First-principles data

According to vdW-DF-cx, Ta₂TlSe₄ [P3m1] has an exfoliation energy (E_exf) of 28.0 meV/Å^2, a depth of the highest occupied state below the vacuum level in an isolated layer of 5.42 eV, a net sheet magnetisation of a free-standing layer of 0 μB per nm², a calculated band gap increase from bulk to freestanding monolayer of 0.00 eV and a vacuum level offset ΔE_vac between the two sides of an isolated layer of 0.01 eV.

According to rev-vdW-DF2, CdTlClF₂ [P4mm] has an exfoliation energy (E_exf) of 64.2 meV/Å^2, a depth of the highest occupied state below the vacuum level in an isolated layer of 5.80 eV, a net sheet magnetisation of a free-standing layer of 0 μB per nm², a calculated difference between the minimum direct gap and the fundamental band gap of the freestanding monolayer of 0.07 eV and a calculated band gap increase from bulk to freestanding monolayer of -1.44 eV.

At the vdW-DF-cx level, NbSe₂Br₂ [C2/m] shows an exfoliation energy (E_exf) of 16.7 meV/Å^2.

According to vdW-DF3-opt2, ScHI [R3̄m] has an exfoliation energy (E_exf) of 17.9 meV/Å^2, a depth of the highest occupied state below the vacuum level in an isolated layer of 3.51 eV, a net sheet magnetisation of a free-standing layer of 0 μB per nm², a calculated band gap increase from bulk to freestanding monolayer of 0.00 eV and a vacuum level offset ΔE_vac between the two sides of an isolated layer of 0.00 eV.

At the r2SCAN+D3 level, Ta₃SI₇ [P3m1] shows an exfoliation energy (E_exf) of 20.2 meV/Å^2, a depth of the highest occupied state below the vacuum level in an isolated layer of 5.20 eV, a net sheet magnetisation of a free-standing layer of 0 μB per nm², a calculated difference between the minimum direct gap and the fundamental band gap of the freestanding monolayer of 0.00 eV and a calculated band gap increase from bulk to freestanding monolayer of 0.17 eV.

At the vdW-DF-cx level, TiZrSe₄S₂ [Pm] shows an exfoliation energy (E_exf) of 24.4 meV/Å^2.

At the r2SCAN+rVV10 level, BeMgH₃F₇ [P3] shows an exfoliation energy (E_exf) of 14.5 meV/Å^2.

At the optB86b-vdW level, thallium oxychloride [Pmmn] shows an exfoliation energy (E_exf) of 15.4 meV/Å^2 and a depth of the freestanding layer's conduction band minimum below the vacuum level of 6.61 eV.

At the r2SCAN+rVV10 level, Hg₂SiTe₄ [I4̄2m] shows an exfoliation energy (E_exf) of 21.6 meV/Å^2.

According to optB86b-vdW, lutetium oxychloride [Pmmn] has an exfoliation energy (E_exf) of 14.8 meV/Å^2.

According to r2SCAN+rVV10, BeBrF [Pnma] has an exfoliation energy (E_exf) of 10.7 meV/Å^2, a depth of the highest occupied state below the vacuum level in an isolated layer of 7.87 eV, a net sheet magnetisation of a free-standing layer of 0 μB per nm², a calculated difference between the minimum direct gap and the fundamental band gap of the freestanding monolayer of 0.29 eV and a calculated band gap increase from bulk to freestanding monolayer of 0.27 eV.

According to r2SCAN+D4, lithium metaphosphate [Pbcm] (orbitals: Li O P) has an exfoliation energy (E_exf) of 12.9 meV/Å^2, a Li s-orbital character of the VBM in the freestanding monolayer of 0.0 %, an O s-orbital character of the VBM in the freestanding monolayer of 0.0 %, an O p contribution to the monolayer valence band maximum of 97 %, a P s-orbital character of the VBM in the freestanding monolayer of 0.0 % and a P p contribution to the monolayer valence band maximum of 1 %.

According to optB86b-vdW, Tm₂SiI₂ [R3̄m] (remark: 4f levels left out) has an exfoliation energy (E_exf) of 17.4 meV/Å^2, a depth of the highest occupied state below the vacuum level in an isolated layer of 4.58 eV, a calculated band gap increase from bulk to freestanding monolayer of 0.00 eV and a vacuum level offset ΔE_vac between the two sides of an isolated layer of 0.00 eV.

At the r2SCAN+rVV10 level, CaHBr [P4/nmm] shows an exfoliation energy (E_exf) of 16.7 meV/Å^2.

At the r2SCAN+rVV10 level, PdTeSe [P3m1] shows an exfoliation energy (E_exf) of 40.5 meV/Å^2.

At the r2SCAN+D3 level, CuNCl [C2/m] shows an exfoliation energy (E_exf) of 19.4 meV/Å^2.

At the r2SCAN+rVV10 level, InBiTe₃ [R3m] shows an exfoliation energy (E_exf) of 18.7 meV/Å^2.

At the r2SCAN+rVV10 level, VRe2O8 [P-3m1] shows an exfoliation energy (E_exf) of 30.8 meV/Å^2.

According to r2SCAN+rVV10, UNBr [I4/mmm] has an exfoliation energy (E_exf) of 20.1 meV/Å^2.

According to r2SCAN+rVV10, SnMgLaI [P3̄m1] has an exfoliation energy (E_exf) of 11.7 meV/Å^2.

According to r2SCAN+U+rVV10, V₂CrI₆ [C2/m] has an exfoliation energy (E_exf) of 12.9 meV/Å^2.

At the rev-vdW-DF2 level, Ti2Cl [P-3m1] shows an exfoliation energy (E_exf) of 18.9 meV/Å^2.

According to r2SCAN+rVV10, YOCl [R-3m] has an exfoliation energy (E_exf) of 12.9 meV/Å^2.

According to r2SCAN+rVV10, Na₂NH₅ [Cm] has an exfoliation energy (E_exf) of 26.3 meV/Å^2, a depth of the highest occupied state below the vacuum level in an isolated layer of 3.86 eV, a net sheet magnetisation of a free-standing layer of 0 μB per nm², a calculated difference between the minimum direct gap and the fundamental band gap of the freestanding monolayer of 0.04 eV and a calculated band gap increase from bulk to freestanding monolayer of -1.12 eV.

At the r2SCAN+rVV10 level, beta-diindium triselenide shows an exfoliation energy (E_exf) of 17.8 meV/Å^2.

At the vdW-DF-cx level, NbSe2F2 [C2/m] shows an exfoliation energy (E_exf) of 17.9 meV/Å^2.

According to r2SCAN+D4, 2H-MoSe2 [P63/mmc] has an exfoliation energy (E_exf) of 19.7 meV/Å^2.

At the r2SCAN+rVV10 level, PbBaF₄ [P4/nmm] shows an exfoliation energy (E_exf) of 20.4 meV/Å^2.

At the optB86b-vdW level, Li(NH3)Br [P21] shows an exfoliation energy (E_exf) of 19.4 meV/Å^2.

At the r2SCAN+rVV10 level, CuPtTe2Cl [P3m1] shows an exfoliation energy (E_exf) of 21.5 meV/Å^2.